Simulation summary

With LAK on r2SCAN geometries, we obtain for an O atom (bonded to 1 In, 2 Ga and 1 Zn at 1.87 to 2.27 Å) in amorphous InGaZnO4 (defect-free, quenched sample 6) (remark: such values missed their lab check; a learned potential made the glass) a ¹⁷O quadrupole coupling constant (C_Q) of 2.66 MHz.